DFT results

Task: estimate the PBEsol result for ZnCd2S2Se (space group P3m1).
Answer: Hill-averaged shear modulus G_H 20.55 GPa, modulus of elasticity (Hill average) 55.62 GPa, stiffness matrix element C11 95.46 GPa, stiffness matrix element C12 48.18 GPa and stiffness matrix element C13 43.64 GPa